Computed values

At the LDA on r²SCAN geometries level, slip by 1/6[11-2] on (111) in GaP [F-43m] (in the glide set, with 10×10²⁰ free holes per cm³) (remark: not checked against measurements) shows an unstable stacking fault energy γ_usf with relaxation only normal to the slip plane of 1224 mJ/m² and a generalized stacking fault energy (GSFE) at the end of the slip path, relaxed only normal to the fault plane of 38.6 mJ/m². At the DFT-r2SCAN level, 1/6[11-2](111) slip in SZn [No. 216] (in the glide set, under 2% tensile biaxial strain in the plane) (remark: not checked against measurements) shows an unstable stacking fault energy γ_usf with relaxation only normal to the slip plane of 693 mJ/m², a fractional slip displacement at the energy maximum, relaxed only along the plane normal of 0.5, a τ_max (relaxed only along the normal) of 10.26 GPa and a generalized stacking fault energy (GSFE) at the end of the slip path, relaxed only normal to the fault plane of 15.9 mJ/m². According to PBEsol on r²SCAN geometries, slip by 1/2[1-10] on (111) in ZnSe [F-43m] (in the shuffle set, with 2×10²⁰ free electrons per cm³) (remark: not checked against measurements) has an unstable stacking fault energy γ_usf with relaxation only normal to the slip plane of 790 mJ/m². According to PBEsol on r²SCAN geometries, 1/3[1-100](0001) slip in Hf [No. 194] (remark: not checked against measurements) has an unstable stacking fault energy γ_usf with relaxation only normal to the slip plane of 437 mJ/m² and a generalized stacking fault energy (GSFE) at the end of the slip path, relaxed only normal to the fault plane of 326 mJ/m². At the RPBE on r²SCAN geometries level, slip by 1/2[1-10] on (111) in Ir [Fm-3m] (remark: not checked against measurements) shows an unstable stacking fault energy γ_usf with in-plane relaxation also allowed of 634 mJ/m². At the DFT-r2SCAN level, slip by [001] on (110) in TiO2 [P42/mnm] (between atomic planes 0.71 Å apart) (remark: not checked against measurements) shows an unstable stacking fault energy γ_usf with relaxation only normal to the slip plane of 1334 mJ/m², a fractional slip displacement at the energy maximum, relaxed only along the plane normal of 0.5 and a τ_max (relaxed only along the normal) of 18.78 GPa. According to PBEsol on r²SCAN geometries, 1/6[11-2](111) slip in AlSb [No. 216] (in the glide set, beside an intrinsic fault, as in twinning) (remark: not checked against measurements) has an unstable stacking energy measured from the perfect lattice, with relaxation only perpendicular to the slip plane of 1105 mJ/m² and a generalized stacking fault energy (GSFE) at the end of the slip path, referenced to the perfect crystal, relaxed only normal to the fault plane of 20.6 mJ/m². According to RPBE on r²SCAN geometries, 1/6[11-2](111) slip in Al [No. 225] (under 3% compressive strain along the plane's normal, counting the work against that constant stress) (remark: not checked against measurements) has an unstable stacking fault energy γ_usf with relaxation only normal to the slip plane of 206 mJ/m² and a generalized stacking fault energy (GSFE) at the end of the slip path, relaxed only normal to the fault plane of 146 mJ/m². At the DFT-r2SCAN level, [001](110) slip in AlRh [No. 221] (under 3% tensile strain along the plane's normal, counting the work against that constant stress) (remark: not checked against measurements) shows an unstable stacking fault energy γ_usf with relaxation only normal to the slip plane of 1244 mJ/m², a fractional slip displacement at the energy maximum, relaxed only along the plane normal of 0.5 and a τ_max (relaxed only along the normal) of 13.36 GPa. According to DFT-r2SCAN, 1/2[1-10](111) slip in NiSi2 [No. 225] (between atomic planes 1.52 Å apart, under 2% compressive biaxial strain in the plane) (remark: not checked against measurements) has an unstable stacking fault energy γ_usf with relaxation only normal to the slip plane of 967 mJ/m², a fractional slip displacement at the energy maximum, relaxed only along the plane normal of 0.43 and a τ_max (relaxed only along the normal) of 12.78 GPa. According to LDA on r²SCAN geometries, [110](001) slip in GeO2 [No. 136] (between atomic planes 1.44 Å apart) (remark: not checked against measurements; a relaxation didn't converge; the crystal came apart on this path, so it's no barrier to slip) has an unstable stacking fault energy γ_usf with relaxation only normal to the slip plane of 5718 mJ/m². According to LDA on r²SCAN geometries, 1/2[10-1](111) slip in AuCu [No. 123] (remark: not checked against measurements) has an unstable stacking fault energy γ_usf with in-plane relaxation also allowed of 235 mJ/m². According to HSE06 on r²SCAN geometries, 1/3[-12-10](10-10) slip in AsGa [No. 186] (between atomic planes 2.31 Å apart) (remark: not checked against measurements) has an unstable stacking fault energy γ_usf with in-plane relaxation also allowed of 1050 mJ/m². According to RPBE on r²SCAN geometries, [010](001) slip in Ag3Sn [No. 59] (between atomic planes 1.70 Å apart, axes b < c < a) (remark: not checked against measurements) has an unstable stacking fault energy γ_usf with relaxation only normal to the slip plane of 584 mJ/m². According to DFT-r2SCAN, 1/3[-12-10](10-10) slip in Os [No. 194] (under 2% compressive biaxial strain in the plane) (remark: not checked against measurements) has an unstable stacking fault energy γ_usf with relaxation only normal to the slip plane of 1373 mJ/m², a fractional slip displacement at the energy maximum, relaxed only along the plane normal of 0.38 and a τ_max (relaxed only along the normal) of 22.30 GPa. According to HSE06 on r²SCAN geometries, 1/3[-12-10](10-10) slip in CdS [No. 186] (between atomic planes 2.40 Å apart) (remark: not checked against measurements) has an unstable stacking fault energy γ_usf with relaxation only normal to the slip plane of 612 mJ/m².